DFT results

| crystal | symmetry | functional | remark | result |
|---|---|---|---|---|
| NaMgSb | F-43m, #216 | LDA | - | hole effective mass mh* harmonically averaged over directions 0.233 mₑ; modulus of rigidity (Hill average) 22.85 GPa; Hill-averaged Young's modulus 56.90 GPa; elastic stiffness coefficient c11 66.51 GPa; elastic stiffness coefficient c12 22.55 GPa |
| Hg2At3Br | Cm | r²SCAN+D3(BJ) | doubtful | hole effective mass mh* harmonically averaged over directions 1.244 mₑ |
| CaHg2Zn2S5 | R3m, #160 | AM05 | - | hole effective mass mh* harmonically averaged over directions 0.330 mₑ |
| MgTiIrGa | F-43m, #216 | PBEsol | - | hole effective mass mh* harmonically averaged over directions 0.706 mₑ; modulus of rigidity (Hill average) 61.03 GPa; Hill-averaged Young's modulus 162.6 GPa; elastic stiffness coefficient c11 191.2 GPa; elastic stiffness coefficient c12 146.7 GPa |
| ScYTa2O8 | P2, #3 | PBEsol | doubtful | hole effective mass mh* harmonically averaged over directions 2.644 mₑ |
| Be3CdZn2Se6 | P3m1, #156 | r²SCAN+D3(BJ)-ATM | - | hole effective mass mh* harmonically averaged over directions 0.508 mₑ |
| AlInGa2O4F4 | Amm2 | r2SCAN | doubtful | hole effective mass mh* harmonically averaged over directions 3.155 mₑ |
| SbAsO4 | I41/a | SCAN+rVV10 | - | hole effective mass mh* harmonically averaged over directions 1.051 mₑ |
| TlPS2Se2 | C2, #5 | PBEsol | - | hole effective mass mh* harmonically averaged over directions 0.481 mₑ; modulus of rigidity (Hill average) 10.03 GPa; Hill-averaged Young's modulus 25.61 GPa; ν_VRH 0.277; longitudinal wave speed cL in a polycrystal 2.590 km s⁻¹ |
| BaZnSi2N4 | I-4, #82 | WC | - | hole effective mass mh* harmonically averaged over directions 1.325 mₑ |
| Sr3Bi2Se4Te2 | R-3m | rVV10 | - | hole effective mass mh* harmonically averaged over directions 0.623 mₑ; modulus of rigidity (Hill average) 22.47 GPa; Hill-averaged Young's modulus 56.30 GPa; elastic stiffness coefficient c11 73.67 GPa; elastic stiffness coefficient c12 20.75 GPa |
| Sn3S2Se4 | Cm, #8 | rVV10 | - | hole effective mass mh* harmonically averaged over directions 0.591 mₑ; modulus of rigidity (Hill average) 17.76 GPa; Hill-averaged Young's modulus 45.56 GPa; ν_VRH 0.282 |
| Rb3NbO4 | Imm2, #44 | r2SCAN | doubtful | hole effective mass mh* harmonically averaged over directions 4.016 mₑ |
| SnHfO3 | P21/m, #11 | r2SCAN | - | hole effective mass mh* harmonically averaged over directions 1.081 mₑ; modulus of rigidity (Hill average) 58.88 GPa; Hill-averaged Young's modulus 146.1 GPa; ν_VRH 0.241; longitudinal wave speed cL in a polycrystal 4.639 km s⁻¹ |
| TeSeO4 | C2221, #20 | PBEsol | doubtful | hole effective mass mh* harmonically averaged over directions 2.524 mₑ |
| SrAg2SiS3Se | P1, #1 | LDA | - | hole effective mass mh* harmonically averaged over directions 0.351 mₑ |